Simulation summary

r2SCAN molecular dynamics gives the recoil ejection of HfCl from the surface of amorphous HfO2 initially with 6.7 OH per nm², after 0.8 per nm² of the OH were replaced with Cl (centre-of-mass kick of 14.72 eV on HfCl along the outward normal, anchored by 6 Hf-O bonds, Hf 2.19 Å under the highest atom, 1.19 nm² cell, 0 K, one trajectory, fragment defined as the kicked atoms plus attached ligands, excluding any that came off) (remark: may be off, as the trajectory didn't conserve energy well; a learned potential made the glass) an E⊥ of the departing fragment at 14.8 fs of 12.71 eV, an E⊥ of the departing fragment at 29.8 fs of 9.94 eV, an E⊥ of the departing fragment at 47.8 fs of 7.54 eV, an E⊥ of the departing fragment at 68.8 fs of 7.20 eV, an E⊥ of the departing fragment at 88.3 fs of 5.21 eV and an E⊥ of the departing fragment at 116.8 fs of 2.77 eV.